Calculated properties

r²SCAN run on MgAuZn (space group P-62m) finished: states at the Fermi level per eV per atom of its element (Au 5d) = 0.032, states at the Fermi level per eV per atom of its element (Zn 3d) = 0.005
r²SCAN run on CoRu₅V₆ (space group Immm) finished: volume = 13.2 Å³/atom
r2SCAN+rVV10 shifted to the HSE06 gap run on As₂Cs₂Se₉Sn (space group P2₁) finished: refractive index at 589 nm (at 50° from c) = 2.77, refractive index at 589 nm (at 24° from a) = 2.92, refractive index at 589 nm (along b) = 3.21
r²SCAN run on Al₂PdPt (space group P2₁) finished: interband ε2 (0.5 eV) = 11, interband ε2 (0.75 eV) = 20, interband ε2 (1 eV) = 30, interband ε2 (1.25 eV) = 43, interband ε2 (1.5 eV) = 33, interband ε2 (2 eV) = 17
r2SCAN+rVV10 run on C₈H₁₈S₂Te (space group C2/c) finished: calculated least direct gap with spin-orbit coupling = 2.94 eV
r2SCAN+rVV10 run on Ag₂I₄Te (space group I4/m) finished: distance to the next valence band = 0.28 eV
r²SCAN run on MnCo (space group Pm-3m) finished: interband ε2 (3 eV) = 27, interband ε2 (5 eV) = 5.8
r²SCAN run on Cr3Co5 (space group Cmmm) finished: interband ε2 (3 eV) = 21, interband ε2 (5 eV) = 7.0
r²SCAN run on Co₄HfPd (space group F4̄3m) finished: mean Bader basin volume (Hf) = 12.7 Å³, mean Bader basin volume (Co) = 12.0 Å³, mean Bader basin volume (Pd) = 17.1 Å³
r²SCAN run on Co3Sn5Ge (space group C2/m) finished: elastic constant (C46) = 19.8 GPa
r2SCAN+U run on F₉MnPb₂Rb₃ (space group P3̄m1) finished: electron mass (in the ab plane) = 1.0 m_e, electron mass (along c) = 0.95 m_e
r2SCAN+rVV10 run on Ag₂InMnSe₄ (space group I4̄) finished: mean Bader basin volume (Ag) = 23.0 Å³, mean Bader basin volume (Mn) = 14.6 Å³, mean Bader basin volume (In) = 20.9 Å³, mean Bader basin volume (Se) = 31.7 Å³